CH₃C(O)₂CHC(CH₃)O* dissociation into CH₃C(CH)O* and CH₃C(O)O* on Co(0001) / RPBE//rev-vdW-DF2 / activation barrier from the adsorbed reactant: 0.35 eV
reaction Al(CH₃CH(CH₂)CH₃)(CH₂CHCH₂)* → Al(CH₂CHCH₂)* + CH₃CH(CH₂)CH₃* on Al/Co-terminated CoAl(110) / rev-vdW-DF2 (remark: this method puts whole depositions too far uphill) / reaction energy (each species adsorbed separately): 0.17 eV
the gas-phase reaction SeH(NHtBu) → SeH(NH2) + Me2C=CH2 / transition-state theory on r²SCAN-D4//PBE0-D3(BJ) (remark: not checked against measurements) / log10 of the high-pressure rate constant in s⁻¹ (200 °C): -11.7 / log10 of the high-pressure rate constant in s⁻¹ (300 °C): -7.2 / log10 of the high-pressure rate constant in s⁻¹ (400 °C): -4.1
H interstitial in low-density amorphous InGaZnO₄ (5.53 g/cm³) / DD-PBE0 (remark: a learned potential made the glass; leaves out levels buried in the valence band) / standard deviation over sites of the filled Kohn-Sham level of H (charge -1): 0.22 eV
YPdPb in P6̄2m, r2SCAN-optimized geometry / r²SCAN + spin-orbit coupling / mean Fermi velocity: 4.86 ×10⁵ m/s
the reaction Ni(iPr-amd)* → Ni(CH3CH(CH3)NC(CH2)NCH(CH3)CH3)* + H* on Si-terminated NiSi2(111), iPr-amd: N,N'-diisopropylacetamidinate / rev-vdW-DF2 (remark: this method puts whole depositions too far uphill) / reaction energy (each species adsorbed separately): 0.78 eV
gas-phase reaction Al(EtCp)I2 → Al(CH3)I2 + cyclo[C(CH2)CHCHCHCH] / CCSD(T)//PBE0-D3(BJ) (remark: not checked against measurements) / reaction enthalpy at 298 K: 149.5 kJ/mol
Mo(110) with 5.4×10¹⁴ cm⁻² Cl adsorbed on the terrace, etch step *MoOCl2 + *Cl → MoOCl3(g) (the Mo is an adatom, and takes Cl from the terrace), lateral cell area of 1.12 nm² / r²SCAN+rVV10 (remark: not checked against measurements) / reaction energy (to the adsorbed product in its lowest form found): -0.06 eV
dissociation of adsorbed IrF₂ into adsorbed IrF and F on Ir(211) / harmonic transition-state theory on rev-vdW-DF2 (remark: this method missed its lab check on barriers; no saddle was found on the path) / log10 of the forward rate constant in s⁻¹ (200 °C): 12.8 / log10 of the forward rate constant in s⁻¹ (300 °C): 13.0 / log10 of the forward rate constant in s⁻¹ (400 °C): 13.1 / log10 of the backward rate constant in s⁻¹ (300 °C, per site at unit coverages): 5.6
a-SiO₂ with 4.1 OH/nm², etch step (*O)3SiF + H2O(g) → (*O)2SiF(OH) + *OH (H2O breaking the Si-O back bond), one Si at the site coordinated before the step to F at 1.59 Å and O at 1.60, 1.63 and 1.63 Å, 1.45 nm² simulation cell / r²SCAN+rVV10 (remark: this method missed its lab check on barriers; one patch of a glass that a learned potential made; one site of one small amorphous model; the reference surface relaxed to a lower form; the surface is metastable, as it has a lower form) / activation barrier (from the adsorbed state): 1.45 eV / transition-state energy (relative to the separated reactants): 0.68 eV / reverse barrier: 1.86 eV
Rh(CH2CHCCH2)Cp adsorbed on Rh(211) / r²SCAN+rVV10//rev-vdW-DF2 (remark: the same calculation in rev-vdW-DF2 missed its lab check; the slab's lower magnetic state isn't used) / formation energy (against Rh(s), CH4(g) and H2(g)): 7.57 eV
HfN in Fm3̄m, Ag substitutional on N, chemical potentials bounded by the elemental phases or spontaneous vacancy formation, competing compounds not considered / r²SCAN (remark: not checked against measurements) / solution energy (Hf-rich, Ag from bulk Ag): 5.68 eV / solution energy (N-rich, Ag from bulk Ag): 6.57 eV